1. zinc blende AlP, Br on the P site: DD-RSH-CAM (remark: this charge state isn't settled) distance from the Br atom to its nearest neighbour, Al (charge 0) 2.61 Å, displacement of the Br atom from the lattice site (charge 0) 0.03 Å